Calculated properties

Crystal & Symmetry & Theory & Lowest Γ-point phonon frequency excluding acoustic modes (imaginary reported as negative) [cm-1] \\
\hline
Rb$_{4}$HCl$_{3}$ & Cmmm, #65 & LDA & 39.66 \\